With r²SCAN+rVV10, we obtain for a free-standing (110) film of 8 cation layers cut from cubic (fluorite, Fm-3m) CeO2 (with 2 HCl taken up on each face per 42 Å² cell) (remark: not checked against measurements; sensitive to the arrangement of H) a mean bond length of Cl bound to 1 cation (at the face with the lower vacuum level) of 2.68 Å, a mean Bader charge of Cl bound to 1 cation (at the face with the lower vacuum level) of -0.66 e, an average bond length of 3-fold coordinated Cl at the surface with the lower vacuum level of 2.93 Å, an avg. Cl Bader charge (bound to 3 cations, lower-E$_{vac}$ face) of -0.67 e, an average bond length of 3-fold coordinated O at the surface with the lower vacuum level of 2.25 Å and an avg. O Bader charge (bound to 3 cations, lower-E$_{vac}$ face) of -1.12 e.